Relaxed structures from a DFT study of interstitial H in amorphous In-Sn-Zn oxide (In:Sn:Zn = 4:1:1)

They can include metastable forms and reference structures, such as a clean host or a free molecule. Learned potentials proposed many of the starting structures, and made any amorphous part.

A periodic cell (In40O90Sn10Zn10), relaxed in r2SCAN:
150
Lattice="12.5152 0 0 0 12.5152 0 0 0 12.5152" pbc="T T T"
In 3.172 3.294 0
O 6.771 7.499 0.149
Sn 6.712 9.558 0.203
Zn 4.705 6.569 0.339
Zn 10.471 5.244 0.628
Sn 9.381 11.379 0.629
O 7.671 2.081 0.774
O 1.569 7.489 0.767
O 4.795 9.501 0.804
O 5.027 2.882 0.946
In 12.114 2.865 1.024
O 3.415 5.189 1.03
In 10.429 8.627 0.95
In 5.997 0.837 1.072
O 10.045 3.319 1.136
In 3.245 10.899 1.052
O 7.319 11.406 1.144
O 7.303 4.999 1.233
O 10.368 0.487 1.254
In 1.256 5.455 1.444
O 1.666 3.271 1.586
O 4.19 0.064 1.745
O 9.44 6.901 1.732
O 1.188 11.148 1.671
Sn 7.386 6.835 2.094
O 11.736 5.224 2.175
In 8.211 3.487 2.272
O 5.309 6.668 2.322
O 7.027 8.891 2.318
O 9.677 10.225 2.369
In 4.832 4.414 2.544
O 11.804 8.404 2.553
In 1.37 8.311 2.802
O 2.967 9.648 2.839
In 4.903 8.776 2.932
O 12.1 2.18 3.085
O 6.303 1.112 3.194
In 10.675 0.581 3.3
O 1.636 6.358 3.313
In 7.599 10.776 3.281
In 10.852 6.639 3.443
In 1.77 2.468 3.553
O 6.507 3.937 3.744
In 1.529 11.276 3.716
In 4.523 0.287 3.808
O 3.763 3.068 3.807
O 8.764 12.449 3.778
O 5.47 10.847 3.864
O 2.431 0.551 4.123
O 7.929 6.527 4.057
In 11.074 9.829 4.122
O 11.971 11.721 4.178
O 9.02 3.254 4.262
In 7.701 1.563 4.561
In 11.291 3.474 4.598
O 0.788 9.492 4.59
O 10.302 8.112 4.836
O 4.712 8.244 4.919
O 0.976 3.78 5.02
Zn 1.974 5.55 4.993
O 11.089 5.443 5.082
O 7.676 9.829 5.161
O 10.712 1.368 5.324
In 7.418 4.944 5.368
O 3.893 5.302 5.475
In 8.411 7.947 5.577
O 4.737 1.082 5.813
In 4.476 3.313 5.804
In 5.222 10.062 5.88
O 3.166 11.023 5.906
O 2.162 7.341 6.142
O 10.369 10.589 6.323
In 1.884 9.462 6.415
In 11.85 12.199 6.362
O 8.095 0.785 6.46
O 0.867 1.051 6.465
Sn 4.32 6.985 6.499
O 6.505 3.396 6.569
O 6.326 6.429 6.619
In 2.837 0.483 6.697
O 8.893 6.103 6.811
O 11.096 3.443 6.885
In 8.33 10.972 6.877
Sn 9.766 1.899 7.019
Zn 6.111 0.564 7.081
O 2.921 2.695 7.135
In 0.762 3.076 7.076
In 11.037 5.671 7.2
O 6.278 11.216 7.174
O 4.693 8.735 7.481
O 0.437 10.726 7.455
O 11.949 7.589 7.622
Zn 11.319 9.403 7.643
O 0.667 5.135 7.738
O 8.103 8.74 7.676
O 10.8 0.561 8.013
Sn 1.397 6.989 8.062
O 3.359 6.346 8.25
Sn 7.542 6.812 8.237
O 8.667 2.791 8.345
O 1.991 8.885 8.483
Sn 6.673 3.246 8.681
O 5.981 1.306 8.816
O 2.795 0.36 8.876
O 4.824 3.906 8.882
O 8.39 11.579 9.019
In 3.066 2.727 9.244
O 0.849 2.786 9.243
O 7.617 5.011 9.236
In 1.591 10.868 9.328
O 10.945 5.146 9.368
O 10.52 9.954 9.434
O 5.975 7.092 9.531
In 4.842 8.906 9.561
In 8.429 9.522 9.832
O 3.735 10.614 9.803
In 10.383 12.126 9.799
O 8.684 7.415 9.927
In 4.301 5.644 9.955
In 9.442 3.756 10.076
O 0.971 6.716 10.071
In 0.464 4.663 10.184
In 7.281 0.491 10.268
O 12.476 12.099 10.255
Zn 12.444 1.606 10.436
Zn 10.409 6.621 10.531
O 7.399 2.709 10.63
Sn 3.928 12.46 10.593
O 10.512 2.078 10.714
O 2.638 4.391 10.684
O 6.497 9.736 10.689
Zn 11.602 9.399 10.901
O 3.643 1.875 11.039
O 3.759 7.543 11.132
O 1.016 9.659 11.059
In 7.392 6.164 11.198
Sn 1.809 7.899 11.397
O 9 12.467 11.444
O 5.708 12.498 11.546
O 5.567 5.17 11.594
O 9.278 5.255 11.589
O 11.285 7.718 11.794
O 2.518 11.818 11.85
Zn 6.474 3.486 12.234
O 12.468 4.609 12.228
O 8.745 9.584 12.226
O 0.393 1.437 12.312
Zn 9.483 1.802 12.433
In 0.407 11.883 12.419
O 11.183 10.602 12.473
